Computed values

We ran vdW-DF2 on a N-for-O substitution (next to 2 Ir and 1 W) in IrWO$_5$ (space group Amm2) (1 of 20 replaced) and found that its average DOS within approximately ±0.4 eV of the Fermi level is 0.270 states/eV per atom. When neutral interstitial Zr in LaZrGe (space group P4/nmm) (24-atom host supercell) is calculated with r²SCAN+D3(BJ)+SOC, the average DOS within approximately ±0.4 eV of the Fermi level is 0.903 states/eV per atom.